Simulation summary

## wurtzite AlN (No. 186), point defect Hg(Al), charge +1, spin 1, about Cs symmetry, nucleus: N with 3 Al at 1.89 to 1.92 Å and 1 Hg at 2.26 Å, with the most spin, mean of 2 alike
PBEsol on HSE06 geometries results
¹⁴N Fermi contact hyperfine constant: 5.13 MHz
¹⁴N anisotropic hyperfine constant b (A∥ = a + 2b): 9.42 MHz
e²Qq/h (¹⁴N): 4.35 MHz
net unpaired spin inside the atomic Voronoi polyhedron: 0.413 electrons